Within mTASK, a (110) surface slab of ZnZrSc2 (film thickness ~9 Å, plane indexed on the ordered lattice, Al replacing the outermost Sc atoms) (remark: doubtful) is found to have a density of states within about 0.2 eV of the Fermi level of 0.497 states/eV per atom.
The (110) surface of MnNi2Zn (Fm-3m) (6.0 Å film) was studied in r²SCAN+rVV10, where its density of states within about 0.2 eV of the Fermi level equals 0.497 states/eV per atom and its largest spin moment on one atom equals 4.016 μB.
Within r²SCAN, a (100) slab of AgIrMoW (Pmma) (slab thickness = 8.9 Å) is found to have a density of states within about 0.2 eV of the Fermi level of 0.778 states/eV per atom.
A (10-10) slab of Ni3HfGe2 (P63/mmc) (slab thickness = 3.5 Å) was studied in HSE, where its density of states within about 0.2 eV of the Fermi level equals 0.581 states/eV per atom.
A (110) surface slab of Al3AuRu2 (film thickness ~11 Å, plane indexed on the ordered lattice, In replacing the outermost Al atoms) was studied in optPBE-vdW, where its density of states within about 0.2 eV of the Fermi level equals 0.591 states/eV per atom.
Within GGA-PBEsol, a (001) slab of manganese ditelluride (MnTe2) (Pa-3) (slab thickness = 6.3 Å) is found to have a density of states within about 0.2 eV of the Fermi level of 0.589 states/eV per atom, a spin polarisation near the Fermi level of -49.05 % and a largest spin moment on one atom of 3.083 μB.
A (0001) surface slab of vanadium (V) (with a thickness of about 11 Å) was studied in HSE, where its density of states within about 0.2 eV of the Fermi level equals 0.973 states/eV per atom.
Within r²SCAN+SOC, the (100) surface of BaPdSiGe2 (I4mm) (4.5 Å film) is found to have a density of states within about 0.2 eV of the Fermi level of 0.571 states/eV per atom.
CaMgIn (P-62m) was studied in r²SCAN-L (remark: doubtful), where its density of states within about 0.2 eV of the Fermi level equals 0.566 states/eV per atom.
Within vdW-DF2, a (110) slab of SnAu3Mg2Sr3 (Amm2) (slab thickness = 8.2 Å) is found to have a density of states within about 0.2 eV of the Fermi level of 0.504 states/eV per atom.
A (110) slab of NiPdCoFe (P4mm) (slab thickness = 7.2 Å) was studied in GGA-PBEsol, where its density of states within about 0.2 eV of the Fermi level equals 0.964 states/eV per atom, its spin polarisation near the Fermi level equals -68.91 % and its largest spin moment on one atom equals 3.045 μB.
A (001) slab of Zn3Ag4Zr2 (Fmmm) (slab thickness = 20.1 Å) was studied in TASK, where its density of states within about 0.2 eV of the Fermi level equals 0.476 states/eV per atom.
Within GGA-PBEsol, Sc4NbCo5 (P4/mmm) is found to have a density of states within about 0.2 eV of the Fermi level of 0.673 states/eV per atom, a spin polarisation near the Fermi level of 30.55 %, a shear modulus (Hill average) of 57.58 GPa, a Young's modulus (Hill average) of 150.8 GPa, an elastic constant C11 of 212.0 GPa and an elastic constant C12 of 102.1 GPa.
A (001) slab of Pd2PtHf (Cmcm) (slab thickness = 6.9 Å) was studied in r²SCAN, where its density of states within about 0.2 eV of the Fermi level equals 0.435 states/eV per atom.
A (001) slab of MnP-type RhSb (slab thickness = 9.5 Å) was studied in GGA-PBEsol, where its density of states within about 0.2 eV of the Fermi level equals 0.429 states/eV per atom.
The (110) surface of W5Ir4Ni (P4/mmm) (3.9 Å film) was studied in r²SCAN (remark: doubtful), where its density of states within about 0.2 eV of the Fermi level equals 0.812 states/eV per atom.
The (101) surface of Au4Cu (I4/mmm) (11.3 Å film) was studied in r²SCAN+D4, where its density of states within about 0.2 eV of the Fermi level equals 0.282 states/eV per atom.
Within GGA-PBEsol, a (100) film of TaCoNi2 (about 7 Å thick, with Ru for the outermost Co) is found to have a density of states within about 0.2 eV of the Fermi level of 1.076 states/eV per atom.
A (100) slab of Zn2AuMg (I-4m2) (slab thickness = 8.1 Å) was studied in HSEsol+SOC (remark: doubtful), where its density of states within about 0.2 eV of the Fermi level equals 0.244 states/eV per atom.
Within GGA-PBEsol, a (110) surface slab of In2AuPd (thickness ≈ 12 Å, Ag substituted for the outermost In) is found to have a density of states within about 0.2 eV of the Fermi level of 0.322 states/eV per atom.
Within GGA-PBEsol, a (100) slab of perovskite NbCaO3 (slab thickness = 8.5 Å) is found to have a density of states within about 0.2 eV of the Fermi level of 0.457 states/eV per atom.
Within r²SCAN, a (11-20) slab of RhMnAs (P63mc) (slab thickness = 6.0 Å) is found to have a density of states within about 0.2 eV of the Fermi level of 0.546 states/eV per atom, a spin polarisation near the Fermi level of 2.41 % and a largest spin moment on one atom of 4.000 μB.
A (100) slab of Ir2FeW (I4/mmm) (slab thickness = 3.8 Å) was studied in r²SCAN, where its density of states within about 0.2 eV of the Fermi level equals 1.092 states/eV per atom, its spin polarisation near the Fermi level equals -10.27 % and its largest spin moment on one atom equals 3.005 μB.
A (11-20) slab of CuSrGe (P-6m2) (slab thickness = 12.5 Å) was studied in WC (remark: doubtful), where its density of states within about 0.2 eV of the Fermi level equals 0.527 states/eV per atom.